First-principles data

Q: What does r²SCAN give for cubic Si (Fd$\bar{3}$m, No. 227) (in shear on (111) along [1-10], other stresses relaxed)?
A: The d(Si–Si) (most elongated Si–Si bond, shear strain γ = 0%) is 2.356 Å, the d(Si–Si) (most elongated Si–Si bond, shear strain γ = 1.4%) is 2.356 Å, the d(Si–Si) (most elongated Si–Si bond, shear strain γ = 3.5%) is 2.357 Å, the d(Si–Si) (most elongated Si–Si bond, shear strain γ = 7%) is 2.360 Å, the d(Si–Si) (most elongated Si–Si bond, shear strain γ = 10.5%) is 2.366 Å and the d(Si–Si) (most elongated Si–Si bond, shear strain γ = 14%) is 2.374 Å.

Task: estimate the r²SCAN result for tetragonal MoSi$_2$ (I4/mmm, No. 139) (C11b structure, in shear on (001) along [110], other stresses relaxed).
Answer: d(Si–Si) (most elongated Si–Si bond, shear strain γ = 0%) 2.628 Å, d(Si–Si) (most elongated Si–Si bond, shear strain γ = 1.4%) 2.648 Å, d(Si–Si) (most elongated Si–Si bond, shear strain γ = 3.5%) 2.680 Å, d(Si–Si) (most elongated Si–Si bond, shear strain γ = 7%) 2.735 Å, d(Si–Si) (most elongated Si–Si bond, shear strain γ = 10.5%) 2.795 Å and d(Si–Si) (most elongated Si–Si bond, shear strain γ = 14%) 2.858 Å